Simulation summary

[r2SCAN, of the electrons alone] monoclinic LiTmO₂ (P2₁/c): refr. index = 1.862, birefringence = 0.026
[DFT (r2SCAN)] monoclinic Na₂NiP₂ (P2₁/c): mean atomic volume = 16 Å³/atom
[hybrid DFT (HSE06)] tetragonal SrCu₂O₂ (I4₁/amd): calculated minimum direct band gap = 3.18 eV [measured: band gap 3.3 eV (298 K)]
[PBEsol, with HSE06's band energies] cubic Ra₂AuBi (Fm-3m), carriers: holes: μh (best axis, full matrix elements) = 140 cm² V⁻¹ s⁻¹, density-of-states-mass-weighted hole mobility = 210 cm² V⁻¹ s⁻¹, hole transport relaxation time τh = 25 fs, abs(S) at nh = 10¹⁸ cm⁻³ (same model) = 490 μV K⁻¹, acoustic-phonon contribution to the hole resistivity, to the nearest 5% = 10 %, hole density-of-states effective mass (HSE06 bands) = 1.30 m_0